First-principles data

* trigonal BaGa2In2Mg (P-3m1): DFT-r2SCAN V/N 26.1 Å3/atom